Simulation summary

| Formula | Space group | System | Theory | Computed gap between filled and empty levels [eV] |
|---|---|---|---|---|
| wurtzite CdO | - | Cd-site Al, 1 in 18 | GGA-PBEsol | 0.000 |
| trigonal AlGa3In2Sb6 | No. 156 | neutral Al-on-In antisite (site 1 of 2), 36-atom cell | GGA-PBEsol | 0.000 |
| cubic ordered InSb0.25As0.75 | No. 215 | In-site Cd, 12.5% Cd | revPBE+D3 | 0.000 |
| rhombohedral ordered InAs0.6Sb0.4 | No. 160 | In-site Pb (site 5 of 5), 20% Pb | PBE+D3(BJ) | 0.000 |